r2SCAN gives MnRuRhGa in F-43m a lightness (L*) of 77, a CIE a* of 1, a b* (CIELAB color) of 1 and a CIE 1976 a,b chroma of 2.